{"formula": "(10-10) surface of wurtzite (P63mc) GaN", "case": "in H2O at Δμ = -1.0 eV (reference: free H2O molecule at 0 K), lowest-γ termination found", "xc": "r2SCAN+rVV10", "remark": "not checked against measurements", "H2O coverage [H2O per nm²]": 6.1}